Computed values

Formula; Symmetry; Functional; Result
C24H24MnN6O4; P-1; r²SCAN+rVV10; "n(N 2p) per atom summed over filled states 2.9; centroid of the occupied N 2p PDOS (E_VBM = 0) -5.51 eV; n(H 1s) per atom summed over filled states 0.6; centroid of the occupied H 1s PDOS (E_VBM = 0) -6.66 eV; n(Mn 3d) per atom summed over filled states 5.2; centroid of the occupied Mn 3d PDOS (E_VBM = 0) -1.64 eV"
Ti5Nb2Rh; Fmm2; r2SCAN meta-GGA; "n(Ti 3d) per atom summed over filled states 2.9; occupied Ti 3d band center relative to the Fermi level -1.37 eV; n(Nb 4d) per atom summed over filled states 4.6; occupied Nb 4d band center relative to the Fermi level -1.57 eV; n(Rh 4d) per atom summed over filled states 8.3; occupied Rh 4d band center relative to the Fermi level -2.90 eV"
Li2(BH4)(NH2); R-3; r2SCAN meta-GGA; "n(B 2p) per atom summed over filled states 2.9; centroid of the occupied B 2p PDOS (E_VBM = 0) -2.50 eV; n(N 2p) per atom summed over filled states 4.6; centroid of the occupied N 2p PDOS (E_VBM = 0) -2.15 eV; n(H 1s) per atom summed over filled states 0.8; centroid of the occupied H 1s PDOS (E_VBM = 0) -3.87 eV"
Mn2Pd9Cu; P4/mmm; r2SCAN meta-GGA; "n(Mn 3d) per atom summed over filled states 5.4; occupied Mn 3d band center relative to the Fermi level -2.92 eV; n(Pd 4d) per atom summed over filled states 9.4; occupied Pd 4d band center relative to the Fermi level -2.69 eV; n(Cu 3d) per atom summed over filled states 9.8; occupied Cu 3d band center relative to the Fermi level -2.13 eV"